Formula & Case & Theory & Bond length d(O-S) [Å] & r(O_ads–Hf_surf) [Å] & Perpendicular height above the outermost heavy atom of the adsorbate-free substrate [Å] \\
\hline
monoclinic HfO$_{2}$(-111) hydroxylated to 2.3 bridged and 2.3 terminal OH groups/nm² & O atom (bonded to S, and to Hf of the surface; one of 2 alike) of intact adsorbed SO2, adsorbed at an areal density of 0.76/nm² & r²SCAN+rVV10 & 1.51 & 2.25 & 0.4 \\